Within r²SCAN, monoclinic AgCu2Al2 (Cm) is found to have a λ_ep of 0.307 and an electron mean free path at 300 K of 20.49 nm.

Within PBEsol, cubic ordered Mg0.25Cd0.75Te (P-43m) is found to have an average κ_L at 300 K of 4.614 W m-1 K-1 and a Tr(κ_L)/3 at 300 K with zero isotopic mass variance of 4.681 W m-1 K-1.

Within HSE06, tetragonal SnGe2SiO8 (P-4) is found to have a CBM effective mass of 0.58 m_0.

Within r²SCAN, Cu2HgGeSTe2Se (Cm) is found to have an average Ge-site bond length (4 nearest neighbors) of 2.483 Å.

Within B3PW91, tetragonal RbMgTlF4 (I4mm) is found to have a calculated min. direct gap of 5.782 eV.

Within PET-OMAD-S (machine-learned potential), theta-Al2O3 (C2/m) (at 3 gigapascals) is found to have an average κ_L at 300 K of 38.36 W m-1 K-1 and a Tr(κ_L)/3 at 300 K with zero isotopic mass variance of 38.44 W m-1 K-1. When Al2O3 (phase not stated) at ambient pressure is measured, the thermal conductivity is 30 W/(m K) (298 K, bulk).

monoclinic K2CaSnO4 (P2/m) was studied in PBEsol, where its Hill-averaged shear modulus G_H equals 49.45 GPa, its E_Hill equals 124.0 GPa, its Poisson's ratio (Hill) equals 0.254, its polycrystalline longitudinal elastic wave velocity v_l equals 5.955 km/s, its polycrystalline transverse sound velocity equals 3.419 km/s and its elastic-constant Debye temperature T_D equals 460.8 K.

Within r²SCAN, rhombohedral Ga3AlAs3Bi (R3m) is found to have a heat of formation of -0.33 eV atom⁻¹.